{"compound": "As1 Ca1 N4 P1", "space_group": "Cc", "method": "r2SCAN+D4", "remark": "doubtful: it includes the strain energy of another functional's geometry", "energy of mixing ΔE_mix (reference states: CaP2N4 and CaAs2N4, both in space group Cc) [meV atom⁻¹]": 11.54}